First-principles data

silver chromium disulfide (R3m, no. 160); PBEsol; energy of formation: -0.5 eV per atom